DFT results

Calculations on ThSbS [P4/nmm] (with the lattice vectors of ThSbSe) with SevenNet-0 (machine-learned potential) yield a frequency of the lowest Γ-point optical mode (negative values denote imaginary frequencies) of 30.77 cm^-1.

Calculations on cadmium mercury telluride (CdHgTe2) [P3m1] (P = 4 GPa) with DFT-PBEsol yield a frequency of the lowest Γ-point optical mode (negative values denote imaginary frequencies) of 12.44 cm^-1.

With DFT-PBE, we obtain for rock-salt HfC [Fm-3m] (-3% biaxial strain in the (001) plane) a frequency of the lowest Γ-point optical mode (negative values denote imaginary frequencies) of 374.8 cm^-1.

With DFT (LDA), we obtain for InAlPAs [P3m1] a frequency of the lowest Γ-point optical mode (negative values denote imaginary frequencies) of 65.98 cm^-1.

With PET-OMat-S (machine-learned potential), we obtain for GeSi3O8 [Immm] (+3% biaxial strain in the (010) plane) a frequency of the lowest Γ-point optical mode (negative values denote imaginary frequencies) of 79.93 cm^-1.

With DFT-PBE, we obtain for tantalum niobium carbide (TaNbC) [P-3m1] (ε_biax = +1.5% in the (11-20) plane) a frequency of the lowest Γ-point optical mode (negative values denote imaginary frequencies) of 70.02 cm^-1.

With DFT-PBEsol, we obtain for MoRu [P-6m2] a frequency of the lowest Γ-point optical mode (negative values denote imaginary frequencies) of 139.9 cm^-1.

With MACE-MPA-0 (machine-learned potential), we obtain for Mg4HfSiO8 [F-43m] a frequency of the lowest Γ-point optical mode (negative values denote imaginary frequencies) of 141.4 cm^-1.

With MACE-MPA-0 (machine-learned potential), we obtain for TiMoRu3Co3 intermetallic [P-4m2] a frequency of the lowest Γ-point optical mode (negative values denote imaginary frequencies) of 119.6 cm^-1.

Calculations on WMo2 intermetallic [P-3m1] (ε_biax = -1% in the (0001) plane) with DFT-r2SCAN yield a frequency of the lowest Γ-point optical mode (negative values denote imaginary frequencies) of 188.2 cm^-1.

Calculations on tellurium-I with DFT (LDA) yield a frequency of the lowest Γ-point optical mode (negative values denote imaginary frequencies) of 79.87 cm^-1.

With optB88-vdW, we obtain for a 2D form of Al2SeS (under an in-plane biaxial strain of +2%) a frequency of the lowest Γ-point optical mode (negative values denote imaginary frequencies) of 74.42 cm^-1.